Computed values

Q: What does transition-state theory on optB88-vdW//r²SCAN+rVV10 give for the reaction MoOCl4 → MoOCl2* + Cl* + Cl* (in which further bonds part too, opening one of the surface's Si-O bonds) on dried amorphous SiO2, with strained, exposed Si and 1.4 free OH per nm² (1.45 nm² cell, gas at 10 Pa) (remark: r2SCAN+rVV10 missed its lab check on sticking probabilities; a lower path may exist; one patch of a glass that a learned potential made; the slab has a lower form; with estimated vibrations)?
A: The log10 of the rate constant of the reaction from the adsorbed state in s⁻¹ (250 °C) is 12.2.

Task: estimate the transition-state theory on rev-vdW-DF2//r²SCAN+rVV10 result for the reaction O-[C3H9Si]* + Mo(NtBu)2(NMe2)2 → O-Mo(NtBu)2(NMe2)* + [C3H9Si]NMe2 (Mo(NtBu)2(NMe2)2 = bis(tert-butylimido)bis(dimethylamido)molybdenum) at a full inhibitor layer of (dimethylamino)trimethylsilane (bound by SiMe3(NMe2) + H* → SiC3H9* + C2H7N; 2.7 per nm²), less one molecule per cell, on a-Al2O3 (7.2 OH/nm²) (1.11 nm² supercell, gas pressure 10 Pa) (remark: not checked against measurements; crowded by its periodic images; one patch of a glass that a learned potential made; the slab has a lower form; with estimated vibrations).
Answer: log10 of the rate constant of the reaction from the adsorbed state in s⁻¹ (250 °C) -6.5

Q: What does transition-state theory on optB88-vdW//r²SCAN+rVV10 give for the reaction N-H* + MoOF4 → N-MoF4(OH)* on NH2/NH-terminated amorphous Si3N4 (4.3 NH2/nm², 4.3 NH/nm²) (1.16 nm² supercell, gas pressure 10 Pa) (remark: r2SCAN+rVV10 missed its lab check on sticking probabilities; a higher saddle may lie on the way; an electron probably moves on adsorption; its edge-sharing tetrahedra may be unusually reactive; one patch of a glass that a learned potential made; the saddle may be that of another motion; the slab has a lower form; with estimated vibrations)?
A: The log10 of the rate constant of the reaction from the adsorbed state in s⁻¹ (250 °C) is 0.8.

Task: estimate the transition-state theory on rev-vdW-DF2//r²SCAN+rVV10 result for the reaction [C2H3O2]* + AlMe3 → Me* + [C2H3O2]AlMe2* (AlMe3 = trimethylaluminium) at a full inhibitor layer of acetic acid (bound by AcOH → C2H3O2* + ½ H2; 7.4 per nm²), less one molecule per cell, on pristine W(110) (1.48 nm² supercell, gas pressure 10 Pa) (remark: not checked against measurements; from a constrained structure, not a true saddle; with estimated vibrations).
Answer: log10 of the rate constant of the reaction from the adsorbed state in s⁻¹ (250 °C) -11.5

Task: estimate the transition-state theory on optB88-vdW//r²SCAN+rVV10 result for the reaction [C4H9S]* + MoO2Cl2 → Cl* + [C4H9S]MoO2Cl* at a full inhibitor layer of butanethiol (bound by BuSH → C4H9S* + ½ H2; 5.7 per nm²), less one molecule per cell, on bare Ru(0001) (1.57 nm² cell, gas at 10 Pa) (remark: not checked against measurements; from a constrained structure, not a true saddle; the adsorbed precursor is ionized, so this holds only at about one per cell; the top may be a constrained point on the way into the layer; with estimated vibrations).
Answer: log10 of the rate constant of the reaction from the adsorbed state in s⁻¹ (400 °C) 4.4

Q: What does transition-state theory on rev-vdW-DF2//r²SCAN+rVV10 give for the reaction O-[C3H9Si]* + Hf(NMe2)4 → O-Hf(NMe2)3* + [C3H9Si]NMe2 (Hf(NMe2)4 = tetrakis(dimethylamido)hafnium) at a full inhibitor layer of chlorotrimethylsilane (bound by SiMe3Cl + H* → SiC3H9* + HCl; 2.5 per nm²) on amorphous HfO2 with 6.7 OH per nm² (1.19 nm² cell, gas at 10 Pa) (remark: not checked against measurements; an unconfirmed saddle; one patch of a glass that a learned potential made; other bonds change too; with estimated vibrations)?
A: The log10 of the rate constant of the reaction from the adsorbed state in s⁻¹ (250 °C) is -10.9.